Calculations on AlCpI2 adsorbed on Al-terminated θ-CuAl2(001) with detailed balance with unit sticking on r²SCAN+rVV10//rev-vdW-DF2 (remark: the same calculation in rev-vdW-DF2 missed its lab check on binding energies; an adsorbate has partly split) yield a log₁₀ of the desorption rate coefficient in s⁻¹ at 200 °C of -3.4, a log₁₀ of the desorption rate coefficient in s⁻¹ at 300 °C of 0.1 and a log₁₀ of the desorption rate coefficient in s⁻¹ at 400 °C of 2.5.
Calculations on a cyclo[CH2CH2CH2CHCH] adsorbate on Ni-terminated Ni2Si(100) in the δ phase (setting with b < a < c) with detailed balance with unit sticking on rev-vdW-DF2 (remark: this method missed its lab check on binding energies) yield a log₁₀ of the desorption rate coefficient in s⁻¹ at 200 °C of 1.3, a log₁₀ of the desorption rate coefficient in s⁻¹ at 300 °C of 4.1 and a log₁₀ of the desorption rate coefficient in s⁻¹ at 400 °C of 6.0.
Calculations on SiF2(CH3)2 on the (110) surface of tungsten with detailed balance with unit sticking on optB88-vdW//rev-vdW-DF2 (remark: the same calculation in rev-vdW-DF2 missed its lab check on binding energies) yield a log₁₀ of the desorption rate coefficient in s⁻¹ at 200 °C of 11.0, a log₁₀ of the desorption rate coefficient in s⁻¹ at 300 °C of 11.8 and a log₁₀ of the desorption rate coefficient in s⁻¹ at 400 °C of 12.3.
Calculations on MoBr3 on the (321) surface of molybdenum with detailed balance with unit sticking on rev-vdW-DF2 (remark: this method missed its lab check on binding energies; some starts fell apart, so it may be short-lived) yield a log₁₀ of the desorption rate coefficient in s⁻¹ at 200 °C of -45.1, a log₁₀ of the desorption rate coefficient in s⁻¹ at 300 °C of -34.1 and a log₁₀ of the desorption rate coefficient in s⁻¹ at 400 °C of -26.4.
With detailed balance with unit sticking on rev-vdW-DF2, we obtain for C2H2 bound to the (001) face of β-Mo2N terminated by both molybdenum and nitrogen (remark: this method missed its lab check on binding energies) a log₁₀ of the desorption rate coefficient in s⁻¹ at 200 °C of -12.7, a log₁₀ of the desorption rate coefficient in s⁻¹ at 300 °C of -7.6 and a log₁₀ of the desorption rate coefficient in s⁻¹ at 400 °C of -4.1.
Calculations on RuO3 on the (10-11) surface of ruthenium with detailed balance with unit sticking on rev-vdW-DF2 (remark: this method missed its lab check on binding energies) yield a log₁₀ of the desorption rate coefficient in s⁻¹ at 200 °C of -41.2, a log₁₀ of the desorption rate coefficient in s⁻¹ at 300 °C of -30.8 and a log₁₀ of the desorption rate coefficient in s⁻¹ at 400 °C of -23.5.
With detailed balance with unit sticking on optB88-vdW//rev-vdW-DF2, we obtain for CH3 on Si-terminated NiSi2(111) (remark: the same calculation in rev-vdW-DF2 missed its lab check on binding energies) a log₁₀ of the desorption rate coefficient in s⁻¹ at 200 °C of -10.9, a log₁₀ of the desorption rate coefficient in s⁻¹ at 300 °C of -6.2 and a log₁₀ of the desorption rate coefficient in s⁻¹ at 400 °C of -2.9.
With detailed balance with unit sticking on rev-vdW-DF2, we obtain for CH3OH* on NiSi(010) (Ni/Si termination, cell with b < a < c) (remark: this method missed its lab check on binding energies) a log₁₀ of the desorption rate coefficient in s⁻¹ at 200 °C of 7.6, a log₁₀ of the desorption rate coefficient in s⁻¹ at 300 °C of 9.0 and a log₁₀ of the desorption rate coefficient in s⁻¹ at 400 °C of 10.0.
Calculations on CH3CH2I adsorbed on Rh(111) with detailed balance with unit sticking on rev-vdW-DF2 (remark: this method missed its lab check on binding energies) yield a log₁₀ of the desorption rate coefficient in s⁻¹ at 200 °C of 2.5, a log₁₀ of the desorption rate coefficient in s⁻¹ at 300 °C of 4.8 and a log₁₀ of the desorption rate coefficient in s⁻¹ at 400 °C of 6.5.
With detailed balance with unit sticking on r²SCAN+rVV10//rev-vdW-DF2, we obtain for Si-terminated hexagonal MoSi2(10-11) with adsorbed SiI2 (remark: the same calculation in rev-vdW-DF2 missed its lab check on binding energies; the surface itself rearranges) a log₁₀ of the desorption rate coefficient in s⁻¹ at 200 °C of -13.7, a log₁₀ of the desorption rate coefficient in s⁻¹ at 300 °C of -8.3 and a log₁₀ of the desorption rate coefficient in s⁻¹ at 400 °C of -4.6.
With detailed balance with unit sticking on r²SCAN+rVV10//rev-vdW-DF2, we obtain for Al(C2H5)2(acetylacetonate) adsorbed on Al/Ni-terminated NiAl(110) (acac: acetylacetonate) (remark: the same calculation in rev-vdW-DF2 missed its lab check on binding energies) a log₁₀ of the desorption rate coefficient in s⁻¹ at 200 °C of 6.8, a log₁₀ of the desorption rate coefficient in s⁻¹ at 300 °C of 9.2 and a log₁₀ of the desorption rate coefficient in s⁻¹ at 400 °C of 10.9.
With detailed balance with unit sticking on r²SCAN+rVV10//rev-vdW-DF2, we obtain for adsorbed cyclic CH2CH2CH2CH2CH2 on the RhAl(110) surface exposing both Al and Rh (remark: the same calculation in rev-vdW-DF2 missed its lab check on binding energies) a log₁₀ of the desorption rate coefficient in s⁻¹ at 200 °C of 9.0, a log₁₀ of the desorption rate coefficient in s⁻¹ at 300 °C of 10.2 and a log₁₀ of the desorption rate coefficient in s⁻¹ at 400 °C of 11.1.
With detailed balance with unit sticking on optB88-vdW//rev-vdW-DF2, we obtain for SiH4 on Si-terminated NbSi2(10-12) (remark: the same calculation in rev-vdW-DF2 missed its lab check on binding energies; some starts fell apart, so it may be short-lived) a log₁₀ of the desorption rate coefficient in s⁻¹ at 200 °C of 9.1, a log₁₀ of the desorption rate coefficient in s⁻¹ at 300 °C of 10.3 and a log₁₀ of the desorption rate coefficient in s⁻¹ at 400 °C of 11.1.
Calculations on Al[CH3CH(CH2)CH3]3 adsorbed on Al3Ta(110) terminated by a layer of Al atoms with detailed balance with unit sticking on r²SCAN+rVV10//rev-vdW-DF2 (remark: the same calculation in rev-vdW-DF2 missed its lab check on binding energies; some starts fell apart, so it may be short-lived) yield a log₁₀ of the desorption rate coefficient in s⁻¹ at 200 °C of 5.8, a log₁₀ of the desorption rate coefficient in s⁻¹ at 300 °C of 8.1 and a log₁₀ of the desorption rate coefficient in s⁻¹ at 400 °C of 9.7.
Calculations on SiF2 on Si-terminated CoSi2(111) with detailed balance with unit sticking on r²SCAN+rVV10//rev-vdW-DF2 (remark: the same calculation in rev-vdW-DF2 missed its lab check on binding energies) yield a log₁₀ of the desorption rate coefficient in s⁻¹ at 200 °C of -9.6, a log₁₀ of the desorption rate coefficient in s⁻¹ at 300 °C of -5.0 and a log₁₀ of the desorption rate coefficient in s⁻¹ at 400 °C of -1.8.
Calculations on H2O adsorbed on Sc/Si-terminated ScSi(010) (axes c < a < b) with detailed balance with unit sticking on rev-vdW-DF2 (remark: this method missed its lab check on binding energies) yield a log₁₀ of the desorption rate coefficient in s⁻¹ at 200 °C of 6.5, a log₁₀ of the desorption rate coefficient in s⁻¹ at 300 °C of 8.0 and a log₁₀ of the desorption rate coefficient in s⁻¹ at 400 °C of 8.9.
With detailed balance with unit sticking on optB88-vdW//rev-vdW-DF2, we obtain for Al(Me-amd)(C2H5)2 adsorption on the Al/Co-terminated (110) surface of CoAl (Me-amd: N,N'-dimethylacetamidinate) (remark: the same calculation in rev-vdW-DF2 missed its lab check on binding energies) a log₁₀ of the desorption rate coefficient in s⁻¹ at 200 °C of 1.1, a log₁₀ of the desorption rate coefficient in s⁻¹ at 300 °C of 4.6 and a log₁₀ of the desorption rate coefficient in s⁻¹ at 400 °C of 7.1.
Calculations on CO adsorbed on the Si-terminated C54 TiSi2(111) surface with detailed balance with unit sticking on rev-vdW-DF2 (remark: this method missed its lab check on binding energies) yield a log₁₀ of the desorption rate coefficient in s⁻¹ at 200 °C of 2.3, a log₁₀ of the desorption rate coefficient in s⁻¹ at 300 °C of 4.6 and a log₁₀ of the desorption rate coefficient in s⁻¹ at 400 °C of 6.2.
Calculations on CF2O on the (111) surface of iridium with detailed balance with unit sticking on r²SCAN+rVV10//rev-vdW-DF2 (remark: the same calculation in rev-vdW-DF2 missed its lab check on binding energies) yield a log₁₀ of the desorption rate coefficient in s⁻¹ at 200 °C of 9.6, a log₁₀ of the desorption rate coefficient in s⁻¹ at 300 °C of 11.0 and a log₁₀ of the desorption rate coefficient in s⁻¹ at 400 °C of 11.9.
With detailed balance with unit sticking on optB88-vdW//rev-vdW-DF2, we obtain for SiH2(CH3)2 on the (111) surface of nickel (remark: the same calculation in rev-vdW-DF2 missed its lab check on binding energies; some starts fell apart, so it may be short-lived) a log₁₀ of the desorption rate coefficient in s⁻¹ at 200 °C of 11.1, a log₁₀ of the desorption rate coefficient in s⁻¹ at 300 °C of 11.7 and a log₁₀ of the desorption rate coefficient in s⁻¹ at 400 °C of 12.1.
Calculations on TiI4 adsorbed on the Si-terminated TiSi(210) surface (b < c < a) with detailed balance with unit sticking on r²SCAN+rVV10//rev-vdW-DF2 (remark: the same calculation in rev-vdW-DF2 missed its lab check on binding energies) yield a log₁₀ of the desorption rate coefficient in s⁻¹ at 200 °C of -14.3, a log₁₀ of the desorption rate coefficient in s⁻¹ at 300 °C of -8.8 and a log₁₀ of the desorption rate coefficient in s⁻¹ at 400 °C of -5.0.
Calculations on Hhfac adsorbed on Cu(111) (Hhfac: hexafluoroacetylacetone (enol)) with detailed balance with unit sticking on r²SCAN+rVV10//rev-vdW-DF2 (remark: the same calculation in rev-vdW-DF2 missed its lab check on binding energies) yield a log₁₀ of the desorption rate coefficient in s⁻¹ at 200 °C of 10.7, a log₁₀ of the desorption rate coefficient in s⁻¹ at 300 °C of 11.8 and a log₁₀ of the desorption rate coefficient in s⁻¹ at 400 °C of 12.5.
Calculations on TaCl4 adsorbed on N-terminated ε-TaN(10-11) with detailed balance with unit sticking on r²SCAN+rVV10//rev-vdW-DF2 (remark: the same calculation in rev-vdW-DF2 missed its lab check on binding energies) yield a log₁₀ of the desorption rate coefficient in s⁻¹ at 200 °C of -38.2, a log₁₀ of the desorption rate coefficient in s⁻¹ at 300 °C of -28.4 and a log₁₀ of the desorption rate coefficient in s⁻¹ at 400 °C of -21.5.
Calculations on Si2H6/PtSi(011), Si-terminated, axes b < a < c with detailed balance with unit sticking on rev-vdW-DF2 (remark: this method missed its lab check on binding energies) yield a log₁₀ of the desorption rate coefficient in s⁻¹ at 200 °C of 11.6, a log₁₀ of the desorption rate coefficient in s⁻¹ at 300 °C of 12.1 and a log₁₀ of the desorption rate coefficient in s⁻¹ at 400 °C of 12.4.
Calculations on SiO adsorbed on Al-terminated γ-TiAl(110) with detailed balance with unit sticking on optB88-vdW//rev-vdW-DF2 (remark: the same calculation in rev-vdW-DF2 missed its lab check on binding energies; some starts fell apart, so it may be short-lived) yield a log₁₀ of the desorption rate coefficient in s⁻¹ at 200 °C of -14.9, a log₁₀ of the desorption rate coefficient in s⁻¹ at 300 °C of -9.4 and a log₁₀ of the desorption rate coefficient in s⁻¹ at 400 °C of -5.6.
With detailed balance with unit sticking on optB88-vdW//rev-vdW-DF2, we obtain for MoI3 on Si-terminated Mo3Si(110) (remark: the same calculation in rev-vdW-DF2 missed its lab check on binding energies) a log₁₀ of the desorption rate coefficient in s⁻¹ at 200 °C of -35.1, a log₁₀ of the desorption rate coefficient in s⁻¹ at 300 °C of -25.8 and a log₁₀ of the desorption rate coefficient in s⁻¹ at 400 °C of -19.3.
With detailed balance with unit sticking on optB88-vdW//rev-vdW-DF2, we obtain for Al/Sc-terminated Al3Sc(111) with adsorbed HN(CH3)2 (remark: the same calculation in rev-vdW-DF2 missed its lab check on binding energies) a log₁₀ of the desorption rate coefficient in s⁻¹ at 200 °C of 4.8, a log₁₀ of the desorption rate coefficient in s⁻¹ at 300 °C of 6.8 and a log₁₀ of the desorption rate coefficient in s⁻¹ at 400 °C of 8.2.
Calculations on ZrI4 adsorbed on Si-terminated ZrSi2(021) (axes c < a < b) with detailed balance with unit sticking on optB88-vdW//rev-vdW-DF2 (remark: the same calculation in rev-vdW-DF2 missed its lab check on binding energies; some starts fell apart, so it may be short-lived) yield a log₁₀ of the desorption rate coefficient in s⁻¹ at 200 °C of -5.7, a log₁₀ of the desorption rate coefficient in s⁻¹ at 300 °C of -1.7 and a log₁₀ of the desorption rate coefficient in s⁻¹ at 400 °C of 1.1.
Calculations on CH3 on Al-terminated Al3Ti(110) with detailed balance with unit sticking on rev-vdW-DF2 (remark: this method missed its lab check on binding energies) yield a log₁₀ of the desorption rate coefficient in s⁻¹ at 200 °C of -4.3, a log₁₀ of the desorption rate coefficient in s⁻¹ at 300 °C of -0.9 and a log₁₀ of the desorption rate coefficient in s⁻¹ at 400 °C of 1.4.
Calculations on Ru(acac)2(CO)2 adsorbed on Al-terminated RuAl(100) (acac: acetylacetonate) with detailed balance with unit sticking on optB88-vdW//rev-vdW-DF2 (remark: the same calculation in rev-vdW-DF2 missed its lab check on binding energies) yield a log₁₀ of the desorption rate coefficient in s⁻¹ at 200 °C of -23.4, a log₁₀ of the desorption rate coefficient in s⁻¹ at 300 °C of -15.4 and a log₁₀ of the desorption rate coefficient in s⁻¹ at 400 °C of -9.8.
With detailed balance with unit sticking on optB88-vdW//rev-vdW-DF2, we obtain for surface-bound SiBr3Cl on silicon-terminated tetragonal WSi2(112) (remark: the same calculation in rev-vdW-DF2 missed its lab check on binding energies) a log₁₀ of the desorption rate coefficient in s⁻¹ at 200 °C of 10.8, a log₁₀ of the desorption rate coefficient in s⁻¹ at 300 °C of 11.8 and a log₁₀ of the desorption rate coefficient in s⁻¹ at 400 °C of 12.5.